First-principles data

According to HSE06 hybrid DFT, Ba3MoO6 [C2/m] has a theoretical band gap of 3.37 eV.